First-principles data

NiPt2Sn8 (P-1); DFT (r2SCAN); DOS at E_F with SOC: 0.35 per eV per atom
CaAlOsO6 (P-31c); DFT (r2SCAN); DOS at E_F with SOC: 0.18 per eV per atom; E_coh with spin-orbit coupling: 5.58 eV per atom
La₂Te (Cmcm); r²SCAN+rVV10; DOS at E_F with SOC: 0.87 per eV per atom
Hf₂VPd₉ (P4/mmm); DFT (r2SCAN); DOS at E_F with SOC: 0.26 per eV per atom
Ag₆InSn (P-6m2); DFT (r2SCAN); DOS at E_F with SOC: 0.28 per eV per atom
Ti₁₀Sn₇ (P-31m); DFT (r2SCAN); DOS at E_F with SOC: 0.62 per eV per atom
BaAu₄Ga₂Al (R-3m); DFT (r2SCAN); DOS at E_F with SOC: 0.30 per eV per atom
MnV2Te4 (C2/m); DFT (r2SCAN); DOS at E_F with SOC: 0.28 per eV per atom
Y₈Ge₃Te₄Se (R-3m); r²SCAN+rVV10; DOS at E_F with SOC: 0.26 per eV per atom
CaSc₅Bi₆ (C2/m); r²SCAN+rVV10; DOS at E_F with SOC: 0.19 per eV per atom
NiRhPt14 (Amm2); DFT (r2SCAN); DOS at E_F with SOC: 1.45 per eV per atom; E_coh with spin-orbit coupling: 5.11 eV per atom
Tl₃Ce₂SnS₆ (C2/m); r²SCAN+rVV10; DOS at E_F with SOC: 0.89 per eV per atom
Ti₂NiAu (P4mm); DFT (r2SCAN); DOS at E_F with SOC: 0.65 per eV per atom
Pd₂AuIn (P4/mmm); DFT (r2SCAN); DOS at E_F with SOC: 0.19 per eV per atom
Sn₂PSe (R-3m); DFT (r2SCAN); DOS at E_F with SOC: 0.46 per eV per atom
Ca₃Pt₄Ga₂ (C2/m); DFT (r2SCAN); DOS at E_F with SOC: 0.40 per eV per atom
Ni5GeSb (P4/mmm); DFT (r2SCAN); DOS at E_F with SOC: 0.48 per eV per atom
Sr2Rh4PdSb3 (P-4m2); DFT (r2SCAN); DOS at E_F with SOC: 0.78 per eV per atom
HfZrPd₂Cu₂Al₂ (P-4m2); DFT (r2SCAN); DOS at E_F with SOC: 0.36 per eV per atom
BaAg2GaTe4 (I-42m); r²SCAN+rVV10; DOS at E_F with SOC: 0.42 per eV per atom
Au₂HfAl (Fm-3m); DFT (r2SCAN); DOS at E_F with SOC: 0.27 per eV per atom
HfCoZn₃ (P2₁/m); DFT (r2SCAN); DOS at E_F with SOC: 0.35 per eV per atom; E_coh with spin-orbit coupling: 3.19 eV per atom
VW₃B₄ (Pmm2); DFT (r2SCAN); DOS at E_F with SOC: 0.40 per eV per atom; E_coh with spin-orbit coupling: 7.04 eV per atom
MnPtZn₄ (P2₁/m); DFT (r2SCAN); DOS at E_F with SOC: 0.28 per eV per atom; E_coh with spin-orbit coupling: 2.68 eV per atom